First-principles data

HSE06 gives Cd₃Zn₃SeTe₅ (P3m1) (at 2 GPa) a V/N of 29.8 Å^3/atom.